Simulation summary

According to SevenNet-l3i5 (machine-learned potential), the (110) surface of xenotime YPO4 (I41/amd) (9.7 Å film) has a surface energy γ of 0.84 J/m².
According to MACE-MPA-0 (machine-learned potential), the (010) surface of Fe2SbAsS2 (P-1) (16.1 Å film) has a surface energy γ of 0.91 J/m².